First-principles data

| Formula | Symmetry | System | Theory | Result |
|---|---|---|---|---|
| ScZr4N5 | I4/m | - | r²SCAN | ρ(300 K) for 8 nm × 8 nm wire (r2SCAN, SOC-corrected where applicable) 19.4 μΩ cm; Drude momentum relaxation time of electrons at 300 K in r2SCAN, with any spin-orbit coupling correction included 6.2 fs; ρph(77 K) from Ziman's formula (r2SCAN, with any SOC correction) 1.17 μΩ cm; unscreened plasma frequency (r2SCAN, spin-orbit corrected where applicable) 7.23 eV; relative temperature coefficient of the electron-phonon resistivity, d(ln ρ)/dT, at 300 K 0.444 % per K; r2SCAN electrical resistivity anisotropy ratio (max/min, including any SOC correction) 1.27 |
| Nb2Mo | I4/mmm | spin-orbit: if heavy | r²SCAN | ρ(300 K) for 8 nm × 8 nm wire (r2SCAN, SOC-corrected where applicable) 16.8 μΩ cm |
| In3Se4 | R-3m | spin-orbit: if heavy | r²SCAN | ρ(300 K) for 8 nm × 8 nm wire (r2SCAN, SOC-corrected where applicable) 93.4 μΩ cm |
| TiV2CN2 | P6_3/mmc | spin-orbit: if heavy | r²SCAN | ρ(300 K) for 8 nm × 8 nm wire (r2SCAN, SOC-corrected where applicable) 48.8 μΩ cm |
| fluorite-type CuAl2 | - | spin-orbit: if heavy | r²SCAN | ρ(300 K) for 8 nm × 8 nm wire (r2SCAN, SOC-corrected where applicable) 13.4 μΩ cm; κel(300 K) 180 W/(m K) |
| MgPdBe4 | F-43m | spin-orbit: if heavy | r²SCAN | ρ(300 K) for 8 nm × 8 nm wire (r2SCAN, SOC-corrected where applicable) 90.2 μΩ cm |
| CrB-type NbB | Cmcm | spin-orbit: if heavy | r²SCAN | ρ(300 K) for 8 nm × 8 nm wire (r2SCAN, SOC-corrected where applicable) 24.0 μΩ cm |
| NbGaSi | Fdd2 | spin-orbit: if heavy | r²SCAN | ρ(300 K) for 8 nm × 8 nm wire (r2SCAN, SOC-corrected where applicable) 35.8 μΩ cm |
| Sc2GaAl5 | P4/mmm | spin-orbit: if heavy | r²SCAN | ρ(300 K) for 8 nm × 8 nm wire (r2SCAN, SOC-corrected where applicable) 27.2 μΩ cm; density × phonon-limited electrical resistivity at 300 K 26.9 μΩ cm g/cm³ |
| Y2ScC2 | P-3m1 | spin-orbit: if heavy | r²SCAN | ρ(300 K) for 8 nm × 8 nm wire (r2SCAN, SOC-corrected where applicable) 44.9 μΩ cm |
| Sc3N2S | P6_3/mmc | spin-orbit: if heavy | r²SCAN | ρ(300 K) for 8 nm × 8 nm wire (r2SCAN, SOC-corrected where applicable) 22.7 μΩ cm |
| YCuSi | P6_3/mmc | spin-orbit: if heavy | r²SCAN | ρ(300 K) for 8 nm × 8 nm wire (r2SCAN, SOC-corrected where applicable) 66.4 μΩ cm |
| MgB2C | Amm2 | spin-orbit: if heavy | r²SCAN | ρ(300 K) for 8 nm × 8 nm wire (r2SCAN, SOC-corrected where applicable) 44.2 μΩ cm |
| ZrSiSe | P4/nmm | spin-orbit: if heavy | r²SCAN | ρ(300 K) for 8 nm × 8 nm wire (r2SCAN, SOC-corrected where applicable) 89.5 μΩ cm |
| Ni3Si2 | P2_1/m | spin-orbit: if heavy | r²SCAN | ρ(300 K) for 8 nm × 8 nm wire (r2SCAN, SOC-corrected where applicable) 22.2 μΩ cm |
| NiCuP4 | P2/m | spin-orbit: if heavy | r²SCAN | ρ(300 K) for 8 nm × 8 nm wire (r2SCAN, SOC-corrected where applicable) 26.8 μΩ cm |